ordered Na₀.₅Li₀.₅IrO₂ (P2/m), +2.4% (010) biaxial strain / SevenNet-0 (machine-learned potential) / strain-induced change in total energy: 3.897 meV per atom / ⟨σ_∥⟩ (tension positive): 2.127 GPa
MoFe2Al (I4/mmm), -3% biaxial strain in the (001) plane / SevenNet-l3i5 (machine-learned potential) (remark: doubtful) / strain-induced change in total energy: 8.378 meV per atom / ⟨σ_∥⟩ (tension positive): -2.784 GPa